DFT results

crystal; system; functional; remark; average majority-spin W d-level energy in the conduction band above the valence-band edge [eV]; bottom of the W d level in the majority-spin channel of the conduction band, relative to the valence band maximum [eV]; maximum energy of the majority-spin W d-like conduction-band resonance above E_VBM [eV]; occupancy of the W d level in the conduction band, majority spin [%]; W contribution to the W d level in the conduction band, majority-spin channel [%]
MgZnO2, Pmc2₁ phase, with 6.25% of Mg replaced by W (1.3 × 10^21 cm^-3); ordered alloy, periodic neutral dopants, undoped r2SCAN lattice, site symmetry m, no SOC; r²SCAN; "not checked against measurements; another form is close in energy, and other methods may prefer it"; 4.69; 4.52; 5.03; 0.0; 54